Simulation summary

* p(2×2)-O/Ir(111) (0.25 ML, fcc hollow), O atom (in C3CoNO4; bonded to C and Co) of reacted Co(CO)3(NO) (split into C2CoNO3 (on Ir) and CO (on Ir and O)), coverage = 0.98/nm2: RPBE ΔSCF on r²SCAN+rVV10 geometries (remark: its lab check passed, but had no case like this; other products may be lower) O 1s core-level binding energy (CLBE, Fermi-level reference, aligned to one measured peak) 530.79 eV